Computed values

## bare Ru(0001) surface, reaction Ru(C6H6)(chd) → Ru(chd)* + C6H6* (Ru(C6H6)(chd) = (benzene)(1,3-cyclohexadiene)ruthenium) at a full inhibitor layer of bis(dimethylamino)dimethylsilane (bound by SiMe2(NMe2)2 → SiC6H17N2* + ½ H2; 1.9 per nm²), lateral cell area: 1.57 nm²
rev-vdW-DF2//r2SCAN+rVV10 results
remark: not checked against measurements; a higher saddle may lie on the way; an unconfirmed saddle; the inhibitors move aside, over an unknown barrier
energy of the transition state with respect to the separated reactants: 0.60 eV
ETS − EIS, with the adsorbed state as initial state (IS): 1.25 eV
inhibitor-induced shift in transition-state energy (inhibited minus uninhibited surface, each at its best site): 3.16 eV

## amorphous SiO2 with 4.1 OH per nm², reaction O-H* + MoF6 → O-MoF5* + HF at a full inhibitor layer of (dimethylamino)trimethylsilane (bound by SiMe3(NMe2) + H* → SiC3H9* + C2H7N; 2.8 per nm²), 1.45 nm² cell
optB88-vdW//r2SCAN+rVV10 results
remark: not checked against measurements; one patch of a glass that a learned potential made; the slab has a lower form
energy of the transition state with respect to the separated reactants: 1.48 eV
ETS − EIS, with the adsorbed state as initial state (IS): 1.93 eV
final-state energy with products adsorbed, relative to reactants at infinite separation: 0.35 eV
E(separated products) − E(separated reactants): 0.74 eV

## bare W(110) surface, reaction Mo(CO)6 → Mo(CO)5* + CO* at a full inhibitor layer of benzaldehyde (bound by benzaldehyde → C7H5O* + ½ H2; 2.0 per nm²), less one molecule per cell,, lateral cell area: 1.48 nm²
rev-vdW-DF2//r2SCAN+rVV10 results
remark: not checked against measurements; from a constrained structure, not a true saddle
energy of the transition state with respect to the separated reactants: -4.72 eV
ETS − EIS, with the adsorbed state as initial state (IS): 0.02 eV
inhibitor-induced shift in transition-state energy (inhibited minus uninhibited surface, each at its best site): 0.12 eV

## bare Cu(111) surface, reaction Ru(EtCp)2 → C14H17Ru* + H* (by C-H scission; Ru(EtCp)2 = bis(ethylcyclopentadienyl)ruthenium) at a full inhibitor layer of pivalic acid (bound by tBuCOOH → C5H9O2* + ½ H2; 3.4 per nm²), lateral cell area: 1.48 nm²
rev-vdW-DF2//r2SCAN+rVV10 results
remark: not checked against measurements; an unconfirmed saddle; the inhibitors move aside, over an unknown barrier
energy of the transition state with respect to the separated reactants: 1.94 eV
ETS − EIS, with the adsorbed state as initial state (IS): 2.43 eV
inhibitor-induced shift in transition-state energy (inhibited minus uninhibited surface, each at its best site): 1.60 eV

## OH-terminated amorphous Al2O3 (7.2 OH nm⁻²), reaction O-H* + MoCl5 → O-MoCl4* + HCl at a full inhibitor layer of bis(dimethylamino)dimethylsilane (bound by SiMe2(NMe2)2 + H* → SiC4H12N* + C2H7N; 1.8 per nm²), less one molecule per cell,, lateral cell area: 1.11 nm²
HSE06-D3(BJ)//r2SCAN+rVV10 results
remark: not checked against measurements; one patch of a glass that a learned potential made; the slab has a lower form
energy of the transition state with respect to the separated reactants: -1.35 eV
ETS − EIS, with the adsorbed state as initial state (IS): 0.44 eV
inhibitor-induced shift in transition-state energy (inhibited minus uninhibited surface, each at its best site): 0.09 eV
final-state energy with products adsorbed, relative to reactants at infinite separation: -2.36 eV
E(separated products) − E(separated reactants): -1.90 eV

## amorphous Si3N4 with 4.3 NH2 and 4.3 NH per nm², reaction N-H* + Hf(NO3)4 → N-Hf(NO3)3* + HNO3 at a full inhibitor layer of acetylacetone (enol) (bound by Hacac + NH2* → C5H7O2* + NH3; 3.4 per nm²), less one molecule per cell,, 1.16 nm² cell
r2SCAN+rVV10 results
remark: not checked against measurements; from a constrained structure, not a true saddle; its edge-sharing tetrahedra may be unusually reactive; one patch of a glass that a learned potential made; the slab has a lower form; the true top may be higher
energy of the transition state with respect to the separated reactants: 0.95 eV
ETS − EIS, with the adsorbed state as initial state (IS): 2.67 eV
inhibitor-induced shift in transition-state energy (inhibited minus uninhibited surface, each at its best site): 1.73 eV

## AlN(0001), with NH2 on three in four of the top Al atoms and NH3 on the rest, carrying the product of N-H* + Mo(NtBu)2(NMe2)2 → N-Mo(NtBu)2(NMe2)* + HNMe2, reaction Mo(NtBu)2(NMe2)* + H2 → MoH(NtBu)2* + HNMe2, lateral cell area: 1.00 nm²
r2SCAN+rVV10 results
remark: not checked against measurements; the polar slab has an unscreened field; the precursor's own reaction is doubtful; the reference surface relaxed to a lower form
energy of the transition state with respect to the separated reactants: 1.60 eV
final-state energy with products adsorbed, relative to reactants at infinite separation: 0.31 eV
E(separated products) − E(separated reactants): 0.77 eV
energy required to desorb the gaseous product: 0.46 eV

## porous OSG (SiCOH) with CH3/Si = 2/3 (Si27C18O45H54 cell), reaction Si-O + HF → Si-F + H-O of one molecule with one Si-O bond, single site chosen for a low-energy transition state: bond length 1.62 Å, Si under attack with 3 O and 1 C neighbors, departing O with 2 Si neighbors and a bond angle of 136°
r2SCAN on r2SCAN+rVV10 geometries results
remark: barely checked against measurements; the glass is a bond-switching model; probably about 0.2 eV too low, to judge by coupled cluster on molecules; the highest of 2 saddles
transition-state energy relative to the gas-phase molecule and pristine glass: 0.74 eV
Ea (from the molecule's lowest state next to the bond): 1.12 eV

## OH-terminated amorphous HfO2 (6.7 OH nm⁻²), reaction O-H* + Hf(MeCp)2Me2 → O-Hf(MeCp)Me2* + MeCpH (Hf(MeCp)2Me2 = dimethylbis(methylcyclopentadienyl)hafnium) at a full inhibitor layer of bis(dimethylamino)dimethylsilane (bound by SiMe2(NMe2)2 + H* → SiC4H12N* + C2H7N; 1.7 per nm²), less one molecule per cell,, lateral cell area: 1.19 nm²
ωB97M-V//r2SCAN+rVV10 results
remark: not checked against measurements; an unconfirmed saddle; one patch of a glass that a learned potential made
energy of the transition state with respect to the separated reactants: 1.30 eV
ETS − EIS, with the adsorbed state as initial state (IS): 2.74 eV
inhibitor-induced shift in transition-state energy (inhibited minus uninhibited surface, each at its best site): 1.20 eV

## bare Mo(110) surface, reaction Mo(CO)6 → Mo(CO)5* + CO* at a full inhibitor layer of bis(dimethylamino)dimethylsilane (bound by SiMe2(NMe2)2 → SiC6H17N2* + ½ H2; 2.0 per nm²), lateral cell area: 1.54 nm²
r2SCAN+rVV10 results
remark: not checked against measurements; from a constrained structure, not a true saddle; the inhibitors move aside, over an unknown barrier; the top may be a constrained point on the way into the layer
energy of the transition state with respect to the separated reactants: 0.31 eV
inhibitor-induced shift in transition-state energy (inhibited minus uninhibited surface, each at its best site): 5.62 eV

## bare (100) face of TiN, reaction Ru(dmbd)(CO)3 → Ru(CO)3* + dmbd* (Ru(dmbd)(CO)3 = tricarbonyl(2,3-dimethylbutadiene)ruthenium) at a full inhibitor layer of acetic acid (bound by AcOH → C2H3O2* + ½ H2; 5.6 per nm²), lateral cell area: 1.78 nm²
rev-vdW-DF2//r2SCAN+rVV10 results
remark: not checked against measurements; from a constrained structure, not a true saddle
energy of the transition state with respect to the separated reactants: 4.17 eV
inhibitor-induced shift in transition-state energy (inhibited minus uninhibited surface, each at its best site): 4.66 eV

## bare C54-phase TiSi2(001), reaction Hf(NEtMe)4 → Hf(NEtMe)3* + NEtMe* (with further changes of bonds; Hf(NEtMe)4 = tetrakis(ethylmethylamido)hafnium), lateral cell area: 1.57 nm²
r2SCAN+rVV10 results
remark: this method missed its lab check on barriers; other bonds change too; the saddle may be that of another motion; the slab has a lower form
energy of the transition state with respect to the separated reactants: -2.69 eV

## amorphous InGaZnO4, reaction In-O + H2O → In-OH + H-O of one molecule with one In-O bond, lowest found in a search over such bonds
r2SCAN+rVV10 results
remark: barely checked against measurements; a learned potential made the glass; probably about 0.2 eV too low, to judge by coupled cluster on molecules; the search is unsure in glasses with a metal; the molecule may have easier ways to react; the attacked bond doesn't fully break
transition-state energy relative to the gas-phase molecule and pristine glass: -0.21 eV